DFT results

We ran TASK on a near-interface oxygen vacancy in the a-HfO2/a-In2O3 stack with 2 La substituted for 2 Hf next to the vacancy (5.4 Å deep in a-HfO2, measured from interface 1) (remark: one site in one model; the same calculation in HSE06 missed its lab check) and found that its (+2/0) charge transition level above the a-In2O3 VBM is 0.48 eV.
We ran ωB97X-D3(BJ) on gaseous Mo(CO)4(PMe3)⁺ (doublet, cation of: tetracarbonyl(trimethylphosphine)molybdenum) and found that its Hirshfeld charge of the molybdenum atom is 0.38 e, its lowest Hirshfeld charge on any carbonyl ligand is 0.02 e, its Hirshfeld charge of the most positive CO ligand is 0.10 e, its Hirshfeld charge on the trimethylphosphine ligand is 0.43 e, its Hirshfeld spin density on Mo is 0.73 and its lowest spin population on any one carbonyl ligand from Hirshfeld analysis is 0.00.
We ran harmonic transition-state theory on RPBE//rev-vdW-DF2 on ring opening of adsorbed cyclo[C(CH2CH3)(O)CCCHCHCH] to CH3CH2C(O)CCCHCHCH* on Mo(321) and found that its 200 °C forward rate constant, log10(k/s⁻¹) is 9.9, its 300 °C forward rate constant, log10(k/s⁻¹) is 10.5, its 400 °C forward rate constant, log10(k/s⁻¹) is 10.9 and its log10 of the reverse rate coefficient in s⁻¹ at 300 °C is 6.0.
We ran r²SCAN+rVV10 on adsorbed Re cluster of size n = 5 on W(110) (most stable of the structures adsorbed flat) and found that its minimum Re-Re interatomic distance in the cluster is 2.49 Å, its shortest bond length to surface W is 2.40 Å, its total Bader charge of the cluster is -1.92 e, its Σm_Hirshfeld over the cluster atoms (spin only) is 0.0 μB and its cluster–support adhesion energy, E_adh (gas-phase cluster fixed in the adsorbed geometry as reference, positive for binding) is 23.25 eV.
We ran r²SCAN ΔSCF on r²SCAN+rVV10 geometries on a C atom (in C2H6In; bonded to 3 H and In; one of 2 alike) of the adsorbed product of the step O-H* + InMe3 → O-InMe2* + CH4 on silanol-terminated SiO2 (α-cristobalite, (101) face) with 4.9 single ≡Si–OH sites per nm² (at a coverage of 0.61/nm²) (remark: not checked against measurements; the product may have lower forms) and found that its C 1s core-electron binding energy shift (ΔCEBE) from C attached to 3 H and one In in gaseous Me3In is -0.03 eV, its initial-state part of the C 1s shift (relative to C bonded to 3 H and In in gaseous InMe3) is 0.57 eV and its final-state (screening) part of the C 1s shift (relative to C bonded to 3 H and In in gaseous InMe3) is -0.60 eV.
When a vacancy on the Zr sublattice in hafnium zirconate (HfZrO4) in No. 7 (polar orthorhombic phase, Hf and Zr in alternate (001) planes, charge -4, atom: O with 1 Hf at 1.97 Å and 1 Zr at 1.98 Å, 2.2 Å from the defect) is calculated with PBEsol ΔSCF on r²SCAN geometries (remark: such values missed their lab check), the ΔEB(O 1s) relative to the same site in the perfect lattice is -1.38 eV and the O 1s BE shift referenced to the mean over O sites in the pristine host is -1.60 eV.
When adsorbed H* on the (111) facet of platinum (Pt) in No. 225 (H in a mid-terrace hcp site on unreconstructed vicinal (332), coordinated to 3 terrace Pt, close-packed B-type steps (triangular microfacet), terrace width 12.8 Å, one H per 8.3 Å of step) is calculated with DFT-PBEsol (remark: not checked against measurements), the relative energy ΔE with respect to the most favorable terrace site is 0.04 eV.
When an O atom (of a hydroxyl; neighbours Ga at 1.84 Å (which has 4 O), Ga at 1.99 Å (3 O); H at 1.017 Å; 1.02 Å from the defect) at interstitial H (charge -1; as a hydroxyl; nearest metals Ga at 2.4 Å, Ga at 2.4 Å, Zn at 2.5 Å, In at 3.1 Å and In at 3.2 Å) in amorphous InGaZnO4 cooled from the melt at 3 K/ps is calculated with LAK ΔSCF on r²SCAN geometries (remark: a learned potential made the glass; metals trap two of the electrons, and in HSE06 such forms are almost never as stable as charge +1; includes a lasting rearrangement of the glass; without the cell's charged background, about 0.2 eV higher per unit of positive charge), the ΔBE(O 1s) relative to the O mean in the defect-free film is 1.04 eV.
When wurtzite GaN alloyed with Ca and Zr at 4.17% and 4.17% of the cation sites, respectively (cell relaxed to zero stress, single Ga44Ca2Zr2N48 SQS, lowest-energy polarization inversion path found with no imposed uniformity, 48 f.u.) is calculated with HSE06 on r²SCAN+rVV10 geometries (remark: not checked against measurements), the activation barrier for ferroelectric switching is 98.5 meV per formula unit.
We ran PBEsol on r²SCAN+rVV10 geometries on a T-phase (P4mm) PbZr0.5Ti0.5O3 (001) layer between two grounded Cu (001) contacts (17 cation planes thick, ending in PbO, ordered alloy, fcc Cu strained to fit the film, single domain) (remark: not checked against measurements; an interface reacted) and found that its out-of-plane electric field in the film (negative when opposite to the polarization) is -0.4 MV/cm.
We ran DFT-r2SCAN on indium(III) phosphide (InP) in No. 216 (under uniaxial tension along [100], all other stress components relaxed) and found that its ε_trans along [010] at ε_axial = +15% is -4.2 %, its ε_trans along [010] at ε_axial = +17.5% is -4.7 %, its ε_trans along [010] at ε_axial = +20% is -5.1 %, its ε_trans along [010] at ε_axial = +22.5% is -5.5 %, its ε_trans along [010] at ε_axial = +25% is -5.8 % and its ε_trans along [010] at ε_axial = +27.5% is -6.1 %.
We ran HSE06 on r²SCAN geometries on a Ga atom (bonded to 5 O at 1.85 to 2.24 Å) in amorphous InGaZnO_x (In/Ga/Zn molar ratio 1/3/2) (quenched sample no. 2, free of defects) (remark: such values missed their lab check; a learned potential made the glass) and found that its gallium-71 quadrupolar coupling C_Q is -17.1 MHz.
When an O vacancy with added 2 H near the interface of amorphous Al2O3 on amorphous InGa3Zn2O8 (1.2 Å into the amorphous Al2O3 from interface 1) is calculated with DFT-HSE06 (remark: one site in one model), the total spin magnetic moment (q = +1) is 1 μB and the maximum Hirshfeld spin moment on a single atom (Zn), charge state +1 is 0.39 μB.
We ran r²SCAN on r²SCAN+rVV10 geometries on a surface Si atom (bonded to 4 C; 0.6 Å below the surface's top heavy atom; one of 12 alike) of (000-1)-oriented 4H-SiC with all top-layer C atoms capped 1:1 by H and found that its initial-state Bader charge of Si (no core hole) is 2.77 e and its Bader charge of Si with the core hole (hole charge included) is 1.72 e.
We ran B2GP-PLYP-D3(BJ)//ωB97X-D3(BJ) on the gas-phase dissociation Rh(acac)(C2H4) → Rh(C2H4) + acac (acac: acetylacetonato) (remark: not checked against measurements) and found that its BDE(0 K) is 3.54 eV.
When amorphous Al2O3 with 7.2 HCl nm⁻² adsorbed on the clean surface (A = 1.11 nm² per surface cell) is calculated with r²SCAN+rVV10 (remark: a rebuilt layer, which a real surface needn't reach; one patch of a glass that a learned potential made), the valence band edge of the top half of the slab, referenced to the vacuum level is -8.56 eV and the lowest unoccupied eigenvalue of the upper half of the slab, aligned to the vacuum level is -3.78 eV.